DFT results

compound, system, theory, remark, thermodynamic energy threshold E_thr at 0 K [eV]
formation of the Sn(OH)2⁺/OH⁻ ion pair in electron collisions with free Sn(OH)3 molecules, -, CCSD(T)//ωB97X-D3(BJ), not checked against measurements, 9.56
appearance of I⁺ from gaseous GeBrI2 under electron impact (co-products: GeBrI + 2 e⁻), -, CCSD(T)//ωB97X-D3(BJ), not checked against measurements, 11.16
the gas-phase dissociative electron attachment e⁻ + HfF3Cl → HfF3 + Cl⁻, -, B2GP-PLYP-D3(BJ)//ωB97X-D3(BJ), not checked against measurements, 1.79
gas-phase dissociative ionization e⁻ + C5F10O → i-C3F7⁺ + CF3CO + 2 e⁻, parent molecule: perfluoro(3-methyl-2-butanone), ωB97M-V//ωB97X-D3(BJ), -, 13.23
the gas-phase dissociative electron attachment e⁻ + FeO(OH)2 → FeO(OH)⁻ + OH, -, CCSD(T)//ωB97X-D3(BJ), not checked against measurements; some of this molecule's thresholds have a large triples correction, 1.05
the gas-phase dissociative electron attachment e⁻ + Mo(C2H4)(CO) → Mo(C2H4)⁻ + CO, -, CCSD(T)//ωB97X-D3(BJ), not checked against measurements; a ground state's spin is unsure, 0.50
the gas-phase dissociative ionization e⁻ + GaMe2(NEtMe) → GaMe(NEtMe) + CH3⁺ + 2 e⁻, -, r2SCAN-D4//ωB97X-D3(BJ), not checked against measurements, 13.16
gas-phase EI fragmentation SeH(CF3) + e⁻ → [Se(CF3)]⁺ + H + 2e⁻, -, r2SCAN-D4//ωB97X-D3(BJ), not checked against measurements, 13.14